First-principles data

Task: estimate the a mean-field microkinetic model on r2SCAN+rVV10//rev-vdW-DF2 (worse than guessing on published processes) result for thermal ALD of Mo on Mo(110) from MoO2(acac)2, then SiH(CH3)3 (doses: 10 Pa for 2 s then 100 Pa for 10 s, with 5 s purges, acac: acetylacetonate) (remark: this model missed its lab check; the model has no sink for the precursor's carbon, so any that stays limits growth; saturation is unsure, as dense layers rebuild the surface; no growth of Mo, with solid C favoured; that may be false, as this functional puts deposition too far uphill; not yet steady).
Answer: net growth per cycle of molybdenum at a deposition temperature of 400 °C 0.00 atoms/nm²